zinc silicon nitride (R3m) | optB88-vdW | hole effective mass (harmonic mean over directions): 0.583 m0
SnPbSi₂O₈ (Pm) | rSCAN | hole effective mass (harmonic mean over directions): 2.090 m0
ordered InBr₀.₅I₀.₅ (Amm2), two-dimensional crystal, layer count 3 | rev-vdW-DF2 (remark: doubtful) | hole effective mass (harmonic mean over directions): 0.327 m0
ordered Cs₀.₂₅Rb₀.₇₅H (Pm3̄m) | DFT (PBEsol) | hole effective mass (harmonic mean over directions): 0.718 m0 | Hill shear modulus: 8.55 GPa | aggregate Young's modulus Y (VRH): 20.68 GPa | maximum zone-centre vibrational frequency of the computational cell: 596.7 1/cm | E_mix (ref. RbH and CsH, both Fm3̄m): 9.328 meV atom⁻¹ | Hill-averaged Poisson ratio: 0.209
Bi₄Sb₄S₆TeSe₅ (Pm) | r2SCAN+D3(BJ) | hole effective mass (harmonic mean over directions): 0.471 m0 | E_mix (ref. Bi₂Sb₂S₃Te₃ and Bi₂Sb₂S₃Se₃, both R3m): 6.134 meV atom⁻¹
InGaSSe (R3m), two-dimensional crystal, layer count 3 | r2SCAN+D3(BJ) (remark: doubtful) | hole effective mass (harmonic mean over directions): 3.517 m0
LaYNb₂O₈ (C2) | DFT (PBEsol) | hole effective mass (harmonic mean over directions): 1.797 m0
Hf₂PtNiSn₂ (R3m) | DFT (PBEsol) | hole effective mass (harmonic mean over directions): 0.521 m0 | Hill shear modulus: 75.60 GPa | aggregate Young's modulus Y (VRH): 193.5 GPa | second-order elastic constant C11: 245.4 GPa | second-order elastic constant C12: 99.16 GPa
ScInO₃ (R3̄) | r2SCAN+rVV10 | hole effective mass (harmonic mean over directions): 1.838 m0
SnGeBi₄Te₈ (C2/m) | vdW-DF-C09 | hole effective mass (harmonic mean over directions): 0.099 m0
1T-HfS2 (P-3m1), sheet, 2 layers | DFT-LDA | hole effective mass (harmonic mean over directions): 0.241 m0
α-germanium monosulfide, two-dimensional crystal, layer count 3 | rev-vdW-DF2 (remark: doubtful) | hole effective mass (harmonic mean over directions): 1.865 m0
MgZn₃Si₄O₁₂ (C2) | PBE+D3(BJ) (remark: doubtful) | hole effective mass (harmonic mean over directions): 2.931 m0
GaAl₄P₄As (Cm) | DFT (PBE) | hole effective mass (harmonic mean over directions): 0.300 m0 | Hill shear modulus: 46.21 GPa | aggregate Young's modulus Y (VRH): 115.9 GPa | Hill-averaged Poisson ratio: 0.254 | Vickers hardness (empirical model): 6.978 GPa
Hf₂SnS₆ (C2/m) | r2SCAN+rVV10 | hole effective mass (harmonic mean over directions): 0.664 m0
K₃AuSi₃Ge (Pmn2₁) | DFT (PBEsol) | hole effective mass (harmonic mean over directions): 0.474 m0 | E_mix (ref. K₃AuGe₄ and K₃AuSi₄, both Pmmn): 3.052 meV atom⁻¹
As2Se3 (P21/c) | PBE+D3(BJ) | hole effective mass (harmonic mean over directions): 0.464 m0
Zn₂PBr (P2) | DFT (PBEsol) | hole effective mass (harmonic mean over directions): 0.397 m0
In₉Al₂GaTe₃Se₉ (P31m) | PBE+D3(BJ) | hole effective mass (harmonic mean over directions): 0.164 m0 | Hill shear modulus: 13.55 GPa | aggregate Young's modulus Y (VRH): 34.55 GPa | maximum zone-centre vibrational frequency of the computational cell: 357.3 1/cm | E_mix (ref. In₃GaTeSe₃ and In₃AlTeSe₃, both P3m1): -0.652 meV atom⁻¹
zinc-blende scandium nitride (F4̄3m) | DFT-LDA (remark: doubtful) | hole effective mass (harmonic mean over directions): 1.709 m0
ordered CsI₀.₂₅Br₀.₇₅ (Im3̄m) | AM05 | hole effective mass (harmonic mean over directions): 0.985 m0 | Hill shear modulus: 8.19 GPa | aggregate Young's modulus Y (VRH): 20.42 GPa | maximum zone-centre vibrational frequency of the computational cell: 80.17 1/cm | E_mix (ref. CsBr and CsI, both Pm3̄m): 12.67 meV atom⁻¹ | Hill-averaged Poisson ratio: 0.247
MgCd₂Te₃ (Cm) | LAK | hole effective mass (harmonic mean over directions): 0.314 m0
2H-WSSe, two-dimensional crystal, 1 layer thick | r2SCAN+D3(BJ) (remark: doubtful) | hole effective mass (harmonic mean over directions): 0.438 m0
Si₃GeSn₂ (Imm2) | GLLB-SC | hole effective mass (harmonic mean over directions): 0.132 m0
Sb₂STe₂ (R3m) | PBE+D3(BJ) | hole effective mass (harmonic mean over directions): 0.166 m0
ordered Mg₀.₅Zn₀.₅Cl₂ (C2/m), two-dimensional crystal, layer count 2 | PBEsol+D3 (remark: doubtful) | hole effective mass (harmonic mean over directions): 1.052 m0
PbSc₂SnO₆ (R3) | DFT (PBEsol) | hole effective mass (harmonic mean over directions): 2.541 m0
ordered Ga₀.₅Al₀.₅P (P3m1) | DFT (PBE) | hole effective mass (harmonic mean over directions): 0.314 m0
Cs4Hg2Te3S (Pm) | PBE+D3(BJ) (remark: doubtful) | hole effective mass (harmonic mean over directions): 1.853 m0
Sc₃InSi₄O₁₄ (C2) | DFT (PBE) (remark: doubtful) | hole effective mass (harmonic mean over directions): 2.996 m0
InAl4GaAs6 (P3m1) | DFT-LDA | hole effective mass (harmonic mean over directions): 0.210 m0
Al₄ZrTiO₁₀ (Amm2) | DFT (PBEsol) | hole effective mass (harmonic mean over directions): 1.090 m0 | Hill shear modulus: 87.74 GPa | aggregate Young's modulus Y (VRH): 226.6 GPa | maximum zone-centre vibrational frequency of the computational cell: 853.4 1/cm | Hill-averaged Poisson ratio: 0.291 | isotropic aggregate VP: 8.662 km/s